An interstitial Rh atom (Rh_{i}) in 4H-CSi (4H polytype, charge +2, spin 1/2, about Cs symmetry, nucleus: Si with 4 C at 1.87 to 1.89 Å, 3.74 Å from the atom with the most spin) was studied in r2SCAN on HSE06 geometries (remark: the isotropic part lacks core polarization), where its isotropic ²⁹Si hyperfine coupling a equals -20.3 MHz and its axial ²⁹Si hyperfine coupling b (A∥ = a + 2b) equals -2.18 MHz.

The complex formed by a Sr-for-Hf substitution and an O-site vacancy (Sr_{Hf}–V_{O}) in monoclinic HfO2 (P21/c) (charge +1, spin 1/2, on the O site with 3 Hf at a mean 2.08 Å, about C1 symmetry, nucleus: Sr with 7 O at 2.29 to 3.08 Å, part of the defect, 2.34 Å from the atom with the most spin) was studied in r2SCAN on HSE06 geometries (remark: this charge is never the stable one), where its net spin on the atom (in its Voronoi cell) equals 0.010 electrons.

Within optB88-vdW on rev-vdW-DF2 geometries, an ordered monolayer of the sulfonic acid C4H10O3S (R-SO3H → RSO3* + ½ H2, R = butyl) on pristine (111) facet of Au (surface density 4.58 molecules per nm², 1 in each cell) (remark: not checked against measurements; without the herringbone reconstruction) is found to have a reaction energy per molecule (from the uncoated surface and the gas, negative if favourable) of -0.63 eV.

A Si-site vacancy (V_{Si}) in hafnon (HfO4Si) (charge +2, spin 2, about Cs symmetry, nucleus: O with 2 Hf at 2.08 to 2.13 Å and 1 O at 2.20 Å, with the most spin) was studied in DD-PBE0 on HSE06 geometries (remark: a lower, rearranged state exists; the state is in doubt), where its isotropic ¹⁷O hyperfine coupling a equals -13.8 MHz, its axial ¹⁷O hyperfine coupling b (A∥ = a + 2b) equals -32.4 MHz, its quadrupole coupling eQVzz/h of ¹⁷O equals -15.1 MHz and its net spin on the atom (in its Voronoi cell) equals 0.873 electrons.